We ran r2SCAN + transition-state theory with r2SCAN vibrations on Al2Ti in Cmmm, orthorhombic (Al content 0.2 at.% above stoichiometry, b axis longer than a) (remark: this method missed its lab check on diffusion in compounds; uses lower magnetic states in which it wasn't relaxed; a lower path may exist) and found that its Ea of Ti net-transport diffusivity (not tracer) at 300 °C, ∥ c is 3.59 eV, its lg D of Ti parallel to c at 100 °C, mass-transport diffusivity rather than tracer diffusivity, D in cm² s⁻¹ is -51.5, its lg D of Ti parallel to c at 300 °C, mass-transport diffusivity rather than tracer diffusivity, D in cm² s⁻¹ is -34.5, its lg D of Ti parallel to c at 400 °C, mass-transport diffusivity rather than tracer diffusivity, D in cm² s⁻¹ is -29.9, its Arrhenius pre-exponential term for net Ti transport diffusivity along [001], not tracer diffusivity is 0.001 cm²/s and its activation volume ΔV* of the net-transport diffusion coefficient of Ti along c (not the tracer coefficient) is 1.05 atomic volumes.
We ran PBEsol on a single Au adatom on monolayer h-BN (unreacted with the surface) (remark: the same calculation in r2SCAN+rVV10 missed its lab check) and found that its Eb = E_slab + E_atom − E_slab+atom is 0.41 eV.